## Mg<sub>7</sub>ZnO<sub>8</sub> in P2/m, no. 10, Li replacing Mg (LiMg) (site 3 of 5), 7.14% Li doping
GGA-PBEsol results
remark: doubtful: the moment doesn't fit the electron count, so bands are partly filled on this k-mesh
net spin moment of the cell: 0.877 μB
largest spin moment on one atom: 0.111 μB

## β-silicon nitride, neutral vacancy on the Si sublattice (VSi), 28-site supercell
GGA-PBEsol results
remark: doubtful: the moment doesn't fit the electron count, so bands are partly filled on this k-mesh
net spin moment of the cell: 3.812 μB
largest spin moment on one atom: 0.610 μB

## Fe<sub>2</sub>S<sub>3</sub>O<sub>12</sub> in R-3, no. 148, Al replacing Fe (AlFe) (site 2 of 2), 1 out of 4
GGA-PBEsol results
net spin moment of the cell: 15 μB
largest spin moment on one atom: 4.046 μB

## Ag<sub>2</sub>ReTcO<sub>8</sub> in I-4, no. 82, neutral vacancy on the Ag sublattice (VAg) (site 1 of 2), 24-site supercell
SCAN results
net spin moment of the cell: 1 μB
largest spin moment on one atom: 0.243 μB

## ZnGeN2 in R3m, Ag substituting for Zn, 14.3% Ag
PBE+D3 results
net spin moment of the cell: 0.935 μB
largest spin moment on one atom: 0.159 μB

## Si<sub>3</sub>Ge<sub>3</sub>N<sub>8</sub> in Pm, no. 6, Bi replacing Ge (BiGe) (site 1 of 3), 1 out of 6
PBE+D3 results
remark: doubtful: the moment doesn't fit the electron count, so bands are partly filled on this k-mesh
net spin moment of the cell: 0.500 μB
largest spin moment on one atom: 0.120 μB

## GeSi<sub>3</sub>O<sub>8</sub> in P-4, no. 81, B replacing Si (BSi) (site 2 of 2), 1 out of 6
r²SCAN results
net spin moment of the cell: 1 μB
largest spin moment on one atom: 0.190 μB

## MoSeTe in P-6m2, no. 187, Bi replacing Te (BiTe), 1 out of 8
DFT-LDA results
remark: doubtful: the moment doesn't fit the electron count, so bands are partly filled on this k-mesh
net spin moment of the cell: 0.742 μB
largest spin moment on one atom: 0.125 μB

## MgCdSnSiO<sub>6</sub> in R3, no. 146, neutral antisite Cd on the Sn sublattice (CdSn), 70-site supercell
WC results
net spin moment of the cell: 2 μB
largest spin moment on one atom: 0.243 μB

## AlGaZnO<sub>4</sub> in Imma, no. 74, Li replacing Zn (LiZn), 1 out of 4
r²SCAN+rVV10 results
net spin moment of the cell: 0.993 μB
largest spin moment on one atom: 0.120 μB

## Mo<sub>4</sub>STe<sub>7</sub> in P3m1, no. 156, neutral interstitial Te (Te<sub>i</sub>), 36-site supercell
optB88-vdW results
net spin moment of the cell: 0.012 μB
largest spin moment on one atom: 0.005 μB

## CaZn<sub>5</sub>O<sub>6</sub> in P3m1, no. 156, neutral vacancy on the Zn sublattice (VZn) (site 3 of 5), 36-site supercell
PBEsol+D3(BJ) results
remark: doubtful: the moment doesn't fit the electron count, so bands are partly filled on this k-mesh
net spin moment of the cell: 1.78 μB
largest spin moment on one atom: 0.390 μB

## InGaAlN3 in P3m1, Pb substituting for Al (site 1 of 2), 1 in 6
GGA-PBEsol results
remark: doubtful: the moment doesn't fit the electron count, so bands are partly filled on this k-mesh
net spin moment of the cell: 0.875 μB
largest spin moment on one atom: 0.135 μB

## In<sub>5</sub>GaN<sub>6</sub> in Pmm2, no. 25, neutral interstitial N (N<sub>i</sub>), 24-site supercell
GGA-PBE results
remark: doubtful: the moment doesn't fit the electron count, so bands are partly filled on this k-mesh
net spin moment of the cell: 1.5 μB
largest spin moment on one atom: 0.267 μB

## ZnCdC<sub>2</sub>O<sub>6</sub> in R-3, no. 148, neutral vacancy on the C sublattice (VC), 40-site supercell
GGA-PBEsol results
remark: doubtful: the cell isn't fully relaxed
net spin moment of the cell: 2 μB
largest spin moment on one atom: 0.604 μB

## InGaS<sub>3</sub> in Cm, no. 8, Ti replacing Ga (TiGa), 16.7% Ti doping
optB88-vdW results
net spin moment of the cell: 0.925 μB
largest spin moment on one atom: 0.666 μB

## spinel cadmium indate in Fd-3m, no. 227, neutral vacancy on the Cd sublattice (VCd), 28-site supercell
revPBE+D3(BJ) results
net spin moment of the cell: 1.995 μB
largest spin moment on one atom: 0.425 μB

## GaAl<sub>2</sub>N<sub>3</sub> in P3m1, no. 156, Sn replacing Al (SnAl) (site 2 of 2), 1 out of 8
GGA-PBEsol results
remark: doubtful
net spin moment of the cell: 0.475 μB
largest spin moment on one atom: 0.049 μB

## ZrHfS<sub>2</sub>Se<sub>2</sub> in P-3m1, no. 164, As replacing S (AsS), 1 out of 8
DFT-LDA results
remark: doubtful
net spin moment of the cell: 0.070 μB
largest spin moment on one atom: 0.010 μB

## O3-type NaCrS2 in R-3m, Ni substituting for Cr, 1 in 7
DFT-LDA results
net spin moment of the cell: 17 μB
largest spin moment on one atom: 3.162 μB

## platinum ditelluride, P replacing Te (PTe) in a sheet, 7.14% P doping
PW91 results
remark: doubtful: the moment doesn't fit the electron count, so bands are partly filled on this k-mesh
net spin moment of the cell: 0.500 μB
largest spin moment on one atom: 0.076 μB

## MnBi<sub>2</sub>Se<sub>4</sub> in P-1, no. 2, neutral vacancy on the Se sublattice (VSe) (site 3 of 4), 28-site supercell
GGA-PBE results
remark: not the ground state
net spin moment of the cell: 20 μB
largest spin moment on one atom: 4.623 μB

## In<sub>2</sub>Al<sub>2</sub>As<sub>3</sub>Sb in R3m, no. 160, Sn replacing Sb (SnSb), 1 out of 4
GGA-PBEsol results
remark: doubtful: the moment doesn't fit the electron count, so bands are partly filled on this k-mesh
net spin moment of the cell: 0.633 μB
largest spin moment on one atom: 0.114 μB

## GaAl<sub>5</sub>N<sub>6</sub> in Cm, no. 8, neutral vacancy on the N sublattice (VN) (site 4 of 6), 24-site supercell
GGA-PBE results
remark: doubtful
net spin moment of the cell: 0.125 μB
largest spin moment on one atom: 0.012 μB